rhombohedral Sn2Si3C4Ge (R3m, no. 160), at 4.5 GPa / HSE06 / DOS within ~0.2 eV of EF 0.085 states/eV per atom
orthorhombic Cs2Ni2CoS4 (Fmmm, no. 69) / N12 / max. atomic spin moment ms 0.853 Bohr magnetons